AlN3Zr4 (space group P63/mmc) by SevenNet-l3i5 (machine-learned potential) (remark: without LO-TO splitting) → highest phonon wavenumber at q = 0 (without LO–TO splitting) 463 cm^-1
Al3As2P (space group Imm2) by DFT-PBEsol → bulk modulus B_0 77 GPa
Hf3O8Zr (space group P-4m2), (001) biaxial strain, ε = -2% by DFT-PBE → E_strained − E_unstrained 16.78 meV/atom, average in-plane stress (σ_xx + σ_yy)/2 (tensile > 0) -11.91 GPa
AgAsClIn (space group I212121), (001) in-plane biaxial strain of +2%, no out-of-plane cell relaxation by DFT-PBE → average nearest-neighbor distance 2.599 Å, minimum first-shell distance around Ag 2.545 Å, maximum first-shell bond length around silver 2.545 Å